ωB97X-D3(BJ) predicts that the pre-reactive complex for HN(CH<sub>3</sub>)<sub>2</sub> + cyclo-(OSiH<sub>2</sub>OSiH<sub>2</sub>OSiH<sub>2</sub>OSiH<sub>2</sub>) → CH<sub>3</sub>N(CH<sub>3</sub>)SiH<sub>2</sub>OSiH<sub>2</sub>OSiH<sub>2</sub>OSiH<sub>2</sub>OH (gas phase) (singlet; second reactant: a molecular model of a siloxane ring of four Si; surface modeled: silica) has a molar entropy at 298 K and 1 bar referenced to the isolated reactants of -171.5 J/(mol K) and a Hirshfeld group charge Q of the atoms originating from the first reactant of 0.26 e.
r2SCAN+rVV10 predicts that a free-standing (111) film of 5 cation layers cut from cubic (Fm-3m) ZrO2 (at -3% biaxial strain, bare, held to its symmetry) (remark: not checked against measurements; keeps its phase only while its symmetry is held; the k-mesh can miss a band edge) has an average ionization potential of the two surfaces of 7.52 eV, an electron affinity averaged over both surfaces of 3.37 eV and a calculated band gap (counting any surface states) of 4.15 eV.
ωB97M-V//PBE0-D3(BJ) gives the gas-phase reaction GaI2 → GaI + I (remark: not checked against measurements) a reaction enthalpy for bond cleavage at 298 K of 86.3 kJ mol⁻¹, a ΔG (298 K, 1 bar) of 56 kJ mol⁻¹, a ΔG (500 K, 1 bar) of 34 kJ mol⁻¹ and a ΔG (700 K, 1 bar) of 13 kJ mol⁻¹.
B3LYP-D4/C-PCM predicts that the third transition state in the aqueous cleavage of the Si-O bond of Si(NH2)(OH)2-OSiH3 (a cluster model of silicon oxynitride) by HF2⁻ (3 further explicit waters, etchant at 1 mol/L, associative path; at this point: Si-O breaks) has a distance between the central Si and the leaving O of 2.628 angstrom and a magnitude of the imaginary frequency ν‡ of 120 cm^-1.
ωB97M-V//ωB97X-D3(BJ) gives the gas-phase dissociation SnCp → Sn + Cp (remark: not checked against measurements; an atom's spin-orbit lowering may be too small) a bond dissociation energy D_0 of 2.32 eV.
r2SCAN with HSE06 band edges predicts that Ba on Si's site in Si2ON2 (Cmc21) (remark: a further charge may be stable) has a q<sub>max</sub> (stable charge states) of 0.00 e and a minimum stable charge state of -2 e.
HSE06 on r2SCAN geometries gives an O atom (bonded to 2 In and 1 Ga at 1.91 to 2.19 Å) in amorphous InGaZnO_x (In/Ga/Zn molar ratio 4/2/3) (pristine, quenched model 6) (remark: such values missed their lab check; a learned potential made the glass) a ¹⁷O C_Q of 5.17 MHz.
transition-state theory on r2SCAN+rVV10 predicts that the reaction [C2H3O2]* + Hf(OtBu)4 → OtBu* + [C2H3O2]Hf(OtBu)3* (Hf(OtBu)4 = tetrakis(tert-butoxo)hafnium) at a full inhibitor layer of acetic acid (bound by AcOH → C2H3O2* + ½ H2; 7.4 per nm²) on clean (110) facet of W (10 Pa gas pressure, 1.48 nm² cell) (remark: not checked against measurements; a surface atom is drawn up, over an unknown barrier; from a constrained structure, not a true saddle; the final products' energy is unknown; with estimated vibrations) has a log₁₀ of the net reaction rate per surface site (s⁻¹) at 150 °C, side reactions ignored of -97.3, a log₁₀ of the net reaction rate per surface site (s⁻¹) at 250 °C, side reactions ignored of -80.1 and a log₁₀ of the net reaction rate per surface site (s⁻¹) at 350 °C, side reactions ignored of -68.4.